DFT results

MS1 run on tetragonal Sc4HfTiNb2Ge4 in I-42m, No. 121 finished: near-Fermi-level density of states (DOS, window half-width ≈ 0.4 eV) = 0.689 states/eV per atom
HSE06 run on CuAgB2S4 in I-4 (remark: doubtful: it includes the strain energy of another functional's geometry) finished: energy of mixing ΔE_mix (reference states: CuBS2 and AgBS2, both in space group I-42d) = 27.05 meV per atom
SevenNet-0 (machine-learned potential) run on monoclinic Li2TlAsSeS3 in Cm, No. 8 (remark: doubtful: it relaxed to a cell whose proportions differ from the given one's by over 8%) finished: mean atomic volume = 23.7 Å3/atom
r2SCAN run on (100)-oriented monoclinic CrCo5 surface in C2/m, No. 12, film 7.3 angstroms in thickness finished: magnetization M = 1.57 μ_B/atom
LDA run on Al2GeSe in I-42d, (110) surface, 8.1 Å film (remark: doubtful: it includes the strain energy of another functional's geometry) finished: surface formation energy = 0.77 J m-2
HSE06 run on monoclinic Hg2Zn3Se3Te2 in Cm, No. 8 finished: mean separation ⟨d⟩ between selenium and its 4 closest neighbors = 2.576 Å
HSE06 run on tetragonal CdZnSi2P4 in I-4, No. 82, mercury at the cadmium position, site fraction 1/5 finished: ΔE_sub = 0.52 eV
HISS run on copper(II) tetracyanoborate (CuB2C8N8), two-dimensional (2D) nanosheet finished: conduction band minimum below the vacuum level = 5.60 eV
MACE-MPA-0 (machine-learned potential) run on orthorhombic Mg2Au in Pnma, No. 62, neutral vacant magnesium site (site 2 of 2), 24-atom host supercell, Mg-rich regime finished: defect formation enthalpy ΔH_f = 1.04 eV
rev-vdW-DF2 run on orthorhombic MnFeNi5Ga in Amm2, No. 38 finished: near-Fermi-level density of states (DOS, window half-width ≈ 0.4 eV) = 1.106 states/eV per atom, electron spin polarization in an energy window around E_F = -14.52 %, maximum local spin moment = 2.854 Bohr magnetons
r2SCAN run on (110)-oriented tetragonal NbNi2Al3 surface in P4/mmm, No. 123, film 6.0 angstroms in thickness finished: surface formation energy = 1.92 J m-2
rev-vdW-DF2 run on rhombohedral LiSn3BiTe5 in R3m, No. 160 finished: theoretical band gap = 0.39 eV